First-principles data

At the r²SCAN level, SnNiP [P21/c] shows a mean atoms-in-molecules (AIM) basin volume for Ni of 12.4 Å3, a mean atoms-in-molecules (AIM) basin volume for Sn of 19.7 Å3 and a mean atoms-in-molecules (AIM) basin volume for P of 18.2 Å3.

At the r2SCAN+rVV10 level, HfTl4S4 [P-1] shows a mean atoms-in-molecules (AIM) basin volume for Tl of 29.6 Å3, a mean atoms-in-molecules (AIM) basin volume for Hf of 12.5 Å3 and a mean atoms-in-molecules (AIM) basin volume for S of 26.1 Å3.

At the r2SCAN+rVV10 level, Bi2PdRhSr2 [Ibam] shows a mean atoms-in-molecules (AIM) basin volume for Sr of 21.1 Å3, a mean atoms-in-molecules (AIM) basin volume for Rh of 22.0 Å3, a mean atoms-in-molecules (AIM) basin volume for Pd of 21.9 Å3 and a mean atoms-in-molecules (AIM) basin volume for Bi of 38.7 Å3.

According to r2SCAN+rVV10, BaTlCs2Br6 [P21/c] has a mean atoms-in-molecules (AIM) basin volume for Cs of 40.1 Å3, a mean atoms-in-molecules (AIM) basin volume for Tl of 24.4 Å3, a mean atoms-in-molecules (AIM) basin volume for Ba of 27.8 Å3 and a mean atoms-in-molecules (AIM) basin volume for Br of 43.8 Å3.